{"compound": "LiKS", "space_group": "P4/nmm, no. 129", "system": "(100) surface, 12.8 Å thick film", "method": "HISS", "calculated min. direct gap [eV]": 3.797}